DFT results

Rb4KAgTe2H2 (I4/mmm); PBEsol (remark: doubtful: the cell and its end members may not have kept one structure); ΔE_mix vs. P4/mmm Rb2KTeH and P4/mmm Rb2AgTeH: -34.02 meV atom⁻¹